Simulation summary

When NiSi₃TiZr [Amm2, No. 38] is calculated with WC, the computed E_gap is 0.00 eV. When OPbS [P4/nmm, No. 129] is calculated with DFT-LDA, the volume per atom is 16.6 Å^3/atom. We ran GGA-PBEsol on AsHgInS₃ [Cc, No. 9] and found that its computed min. direct gap is 0.914 eV. We ran PET-OMAD-S (machine-learned potential) on GaS₂SeTi₂ [C2, No. 5] (ε_[010] = -1.2%, uniaxial) and found that its volume per atom is 16.0 Å^3/atom. When Co₂Pb₂Y [I4/mmm, No. 139] is calculated with GGA-PBEsol, the total magnetic moment per atom is 0.26 μB per atom. When Cd₂MgSe₄Zn [Imm2, No. 44] is calculated with GGA-PBEsol, the reciprocal of the direction-averaged inverse hole effective mass is 0.286 m0 and the E − E(Amm2 ordering) is 4.631 meV atom⁻¹. We ran GGA-PBE on O₂Ta [I4₁/amd, No. 141] and found that its mass per unit volume is 9.808 g/cm³, its nearest-neighbor distance averaged over all atoms is 2.020 Å, its lattice parameter along the a axis is 4.040 Å, its lattice parameter c is 8.837 Å and its shortest distance between tantalum and a neighbouring atom is 2.020 Å. Experiment gives O2Ta (phase not stated) a density of 10 g/cm³ (tetragonal). When Ga₂LiMg [P2/m, No. 10] is calculated with MACE-MPA-0 (machine-learned potential) (remark: without LO-TO splitting), the highest Γ-point phonon frequency is 322 cm^-1. When a 2D slab of Pb₂SSe is calculated with GGA-PBEsol (remark: doubtful; without LO-TO splitting), the highest Γ-point phonon frequency is 249 cm^-1. When Fe₈Ge₇Ni₈Ta₆ [Fm3̄m, No. 225] is calculated with GGA-PBE, the total magnetic moment per atom is 0.00 μB per atom. We ran optB88-vdW on HfO₆SnSr₂ [P4/mmm, No. 123] and found that its volume per atom is 14.1 Å^3/atom. When HfMnO₆Sr₂ [P4/mmm, No. 123] (uniaxial strain ∥ [100]: +4.5%, transverse dimensions constant) is calculated with GGA-PBE (remark: not the ground state; doubtful), the electronic DOS in a window of about ±0.2 eV centered on the Fermi energy is 0.211 states/eV per atom and the spin polarisation in the vicinity of the Fermi level is 73.67 %. When Pt₂Sb₃ [P6₃/mmc, No. 194] is calculated with r²SCAN (remark: doubtful), the electronic DOS in a window of about ±0.2 eV centered on the Fermi energy is 0.554 states/eV per atom. When As₃Tl₄ [R3̄m, No. 166] (lattice fixed to that of Sn₄As₃) is calculated with GGA-PBEsol, the nearest-neighbor distance averaged over all atoms is 2.853 Å and the avg. 1NN shell distance (Tl site) is 2.865 Å. When Al₂Mg₃O₆ [R3m, No. 160] is calculated with GGA-PBEsol, the lowest Γ-point phonon frequency excluding acoustic modes (imaginary reported as negative) is 81.99 cm^-1. We ran GGA-PBEsol on AuGe₂NiPd₂ [P6̄m2, No. 187] and found that its volume per atom is 14.7 Å^3/atom. We ran r²SCAN on C₅MoW₄ [Cm, No. 8] (20 GPa) and found that its electronic DOS in a window of about ±0.2 eV centered on the Fermi energy is 0.142 states/eV per atom. When GaInSTe [Pm, No. 6] is calculated with HSE06@PBE, the computed E_gap is 1.54 eV. We ran GGA-PBE on a 2D slab of Bi₂Se₃ and found that its lattice parameter along the a axis is 4.179 Å, its nearest-neighbor distance averaged over all atoms is 2.922 Å, its thickness d from the bottommost to the topmost atom is 7.040 Å, its minimum distance from Se to its nearest neighbors is 2.876 Å and its longest Se bond length in the first coordination shell is 3.105 Å. When BaAg2Se2 [I4/mmm] (-2% biaxial strain in the (001) plane) is calculated with SevenNet-0 (machine-learned potential), the lowest Γ-point phonon frequency excluding acoustic modes (imaginary reported as negative) is 42.89 cm^-1. When B₄N₇Sc₃ [Cm, No. 8] (2 GPa) is calculated with r2SCAN+rVV10, the volume per atom is 11.2 Å^3/atom. When Td-Te₂W ((001) plane strained biaxially by -3.6%) is calculated with rev-vdW-DF2, the volume per atom is 25.0 Å^3/atom. We ran GGA-PBE on Ni4Zn2Ga7 [C2/m] and found that its volume per atom is 15.8 Å^3/atom. We ran HSE on a 2D slab of HfSe₆TiZr (in-plane strain: +0.75%, biaxial) and found that its E_vac − E_CBM is 4.96 eV. We ran PBE+U on CdFeO₄Pb₂ [Pmmm, No. 47] and found that its electronic DOS in a window of about ±0.2 eV centered on the Fermi energy is 0.086 states/eV per atom, its spin polarisation in the vicinity of the Fermi level is 32.26 % and its maximum local spin moment is 3.536 Bohr magnetons. When SSeTe₂V₂ [Cm, No. 8] is calculated with rVV10, the electronic DOS in a window of about ±0.4 eV centered on the Fermi energy is 0.571 states/eV per atom, the spin polarisation in the vicinity of the Fermi level is -15.63 % and the maximum local spin moment is 0.817 Bohr magnetons. We ran r²SCAN on B2 NiMn [Pm-3m] (+2% biaxial strain in the (001) plane) and found that its electronic DOS in a window of about ±0.2 eV centered on the Fermi energy is 0.486 states/eV per atom, its average Fermi velocity is 4.938 10⁵ m/s, its spin polarisation in the vicinity of the Fermi level is -35.02 %, its maximum local spin moment is 3.857 Bohr magnetons and its mean in-plane stress σ∥ (positive = tensile) is 3.800 GPa. When N₅NbTi₄ [C2/m, No. 12] is calculated with GGA-PBE, the electronic DOS in a window of about ±0.2 eV centered on the Fermi energy is 0.435 states/eV per atom. We ran MACE-MPA-0 (machine-learned potential) on COSc₂ [R3̄m, No. 166] ((0001) plane strained biaxially by +0.8%) and found that its strain energy per atom is 2.061 meV atom⁻¹ and its mean in-plane stress σ∥ (positive = tensile) is 3.382 GPa. We ran GGA-PBEsol on HfO₄V [Pc, No. 7] (7.5 GPa) and found that its volume per atom is 10.0 Å^3/atom. We ran HSE06@PBE on α-F₂Pb and found that its computed E_gap is 5.51 eV. Experiment gives F2Pb (cubic, Fm-3m) a band gap of 5.0 eV. We ran PET-MAD-S 1.6 (machine-learned potential) on SSeSn₂ [Cm, No. 8] (remark: doubtful: it relaxed to a cell whose proportions differ from the given one's by over 8%) and found that its E − E(Pmn21 ordering) is -0.629 meV atom⁻¹.